{"formula": "CdPtRh₂O₆", "sg": "Cmmm, No. 65", "xc": "DFT (r2SCAN)", "heat of formation [eV atom⁻¹]": -1.0}